First-principles data

## Al (Fm-3m), H migration by the interstitial mechanism, no tunneling
r2SCAN + harmonic transition-state theory results
remark: this method missed its lab check on activation energies
log10 of the diffusivity in m²/s (100 °C): -9.1
log10 of the diffusivity in m²/s (400 °C): -7.9
log10 of the diffusivity in m²/s (800 °C): -7.4
activation energy of diffusion (Arrhenius slope at 400 °C): 0.19 eV
log10 of the diffusion prefactor D0 in m²/s (400 °C): -6.5